First-principles data

With LDA, we obtain for Zr2BiSb (zirconium bismuth antimonide) [R3m, #160] (-2.25% uniaxial strain along [0001], other dimensions held) a density of states within about 0.2 eV of the Fermi energy of 0.308 states/eV per atom and a mean Fermi velocity ⟨v_F⟩ of 3.044 10⁵ m/s.
Calculations on intermetallic TaNi [P4/mmm, #123] with optB88-vdW yield a density of states within about 0.2 eV of the Fermi energy of 0.974 states/eV per atom, a mean Fermi velocity ⟨v_F⟩ of 4.584 10⁵ m/s, an intraband plasma frequency ω_p (isotropic average) of 6.517 eV, an unscreened plasma energy in the basal plane of 6.594 eV, a c-axis Drude plasma frequency of 6.359 eV and an orientationally averaged ρλ figure of merit of 5.980 10⁻¹⁶ Ω m².